With optB88-vdW, we obtain for AuIn$_4$ in I4/mmm a density of states within about 0.4 eV of the Fermi level of 0.421 states/eV per atom.
Calculations on Sb substituting for Ge (site 2 of 4) in Si8CGe7 in Amm2 (14.3% Sb) with MS2 yield a density of states within about 0.4 eV of the Fermi level of 0.145 states/eV per atom.
With PBEsol, we obtain for the neutral point defect Vac$_\text{Pd}$ (site 2 of 2) in dhcp Pd (36-site supercell) a density of states within about 0.4 eV of the Fermi level of 1.763 states/eV per atom.
With PBEsol, we obtain for HfZrTi$_6$N$_8$ in Amm2 a density of states within about 0.4 eV of the Fermi level of 0.402 states/eV per atom.
With LDA (VWN), we obtain for Fe3Co in R-3m a density of states within about 0.4 eV of the Fermi level of 0.957 states/eV per atom, a spin polarisation near the Fermi level of -6.83 % and a largest spin moment on one atom of 2.358 μB.
With PBEsol, we obtain for the neutral point defect Vac$_\text{S}$ (next to 2 Mo and 1 Re) in MoReS$_2$Te$_2$ in Imm2 (24-site supercell) a density of states within about 0.4 eV of the Fermi level of 0.420 states/eV per atom.
With LDA, we obtain for C15 ScNi$_2$ a density of states within about 0.4 eV of the Fermi level of 0.822 states/eV per atom.
With PBE, we obtain for the point defect Ni$_\text{Au}$ in Au in Fm$\bar{3}$m (1 of 27 replaced) a density of states within about 0.4 eV of the Fermi level of 0.339 states/eV per atom.
With PBEsol, we obtain for Ga$_2$Al$_2$N$_3$P in P3m1 a density of states within about 0.4 eV of the Fermi level of 0.062 states/eV per atom.
Calculations on Zr$_4$MoC$_5$ in R$\bar{3}$m with r2SCAN yield a density of states within about 0.4 eV of the Fermi level of 0.223 states/eV per atom.
Calculations on the point defect Cl$_\text{S}$ (next to 3 Nb) in NbWS$_4$ in P$\bar{6}$m2 (6.25% Cl doping) with GFN1-xTB (tight binding) yield a density of states within about 0.4 eV of the Fermi level of 0.416 states/eV per atom.
With PBE+rVV10L, we obtain for Li6SiWS8 in P-42m (remark: doubtful: the average over energy may be far from the value at the Fermi level itself, and can even change the other way) a density of states within about 0.4 eV of the Fermi level of 0.487 states/eV per atom.
With WC, we obtain for La$_2$Au$_3$Sb in Pmm2 (+1% biaxial strain in the (001) plane, indexed on the ordered cell) a density of states within about 0.4 eV of the Fermi level of 0.578 states/eV per atom.
With r2SCAN+rVV10, we obtain for Nb$_2$W$_2$CN$_3$ in Pm a density of states within about 0.4 eV of the Fermi level of 0.214 states/eV per atom.
Calculations on TiMo$_3$C$_2$N$_2$ in P$\bar{3}$m1 with LDA yield a density of states within about 0.4 eV of the Fermi level of 0.338 states/eV per atom.
Calculations on tetragonal LaC$_2$ in I4/mmm with WC yield a density of states within about 0.4 eV of the Fermi level of 0.342 states/eV per atom.
Calculations on Zr2Ta5C7 in C2/m with PBE yield a density of states within about 0.4 eV of the Fermi level of 0.287 states/eV per atom.
With r2SCAN+rVV10, we obtain for NbMoC$_2$ in P$\bar{3}$m1 a density of states within about 0.4 eV of the Fermi level of 0.585 states/eV per atom.
Calculations on HfZr$_2$N$_3$ in Immm with PBEsol yield a density of states within about 0.4 eV of the Fermi level of 0.318 states/eV per atom.
Calculations on the point defect Au$_\text{Li}$ (site 1 of 2) in 9R Li (1 of 48 replaced) with PBE yield a density of states within about 0.4 eV of the Fermi level of 0.461 states/eV per atom.
Calculations on Mo6GaAl in Pm-3 with PBEsol yield a density of states within about 0.4 eV of the Fermi level of 0.438 states/eV per atom.
With PBE, we obtain for the point defect F$_\text{N}$ (next to 4 Ta and 2 W) in TaWN$_2$ in Pmm2 (25% F doping) a density of states within about 0.4 eV of the Fermi level of 0.503 states/eV per atom.
With PBE, we obtain for MoGeSi in Pmn2$_1$ a density of states within about 0.4 eV of the Fermi level of 0.119 states/eV per atom.
Calculations on the point defect C$_\text{N}$ in ordered Hf$_{0.5}$Ti$_{0.5}$N in P$\bar{3}$m1 (12.5% C doping) with PBEsol yield a density of states within about 0.4 eV of the Fermi level of 0.349 states/eV per atom.
With PBEsol, we obtain for a neutral Ar interstitial in CrB-type YbSi in Cmcm (32-atom cell) (remark: doubtful: the average over energy may be far from the value at the Fermi level itself, and can even change the other way) a density of states within about 0.4 eV of the Fermi level of 5.522 states/eV per atom.
With PBEsol, we obtain for the neutral point defect Ni$_\text{Fe}$ in Li$_2$FeNiO$_4$ in I$\bar{4}$m2 (32-site supercell) a density of states within about 0.4 eV of the Fermi level of 0.493 states/eV per atom, a spin polarisation near the Fermi level of -31.58 %, a net spin moment of the cell of 9.012 μB and a largest spin moment on one atom of 2.806 μB.
With PBE, we obtain for the point defect Se$_\text{As}$ (8-fold site) in RbCd$_4$As$_3$ in R$\bar{3}$m (1 of 12 replaced) a density of states within about 0.4 eV of the Fermi level of 0.102 states/eV per atom.
Calculations on NbMoS$_4$ in P$\bar{3}$m1 with r2SCAN+D3(BJ) (remark: doubtful) yield a density of states within about 0.4 eV of the Fermi level of 0.341 states/eV per atom.
Calculations on the point defect Sc$_\text{Ta}$ in 1T-TaS$_2$ (25% Sc doping) with r2SCAN+D3(BJ) yield a density of states within about 0.4 eV of the Fermi level of 0.310 states/eV per atom.
Calculations on pyrite-type CuSe$_2$ with LDA yield a density of states within about 0.4 eV of the Fermi level of 0.562 states/eV per atom.
Calculations on the point defect Zn$_\text{Ge}$ in WGeSi in I4mm (1 of 9 replaced) with PBE yield a density of states within about 0.4 eV of the Fermi level of 0.254 states/eV per atom.
With LDA, we obtain for the neutral point defect Vac$_\text{Nb}$ in Nb$_3$CN$_2$ in R32 (24-site supercell) (remark: doubtful: the average over energy may be far from the value at the Fermi level itself, and can even change the other way) a density of states within about 0.4 eV of the Fermi level of 0.401 states/eV per atom.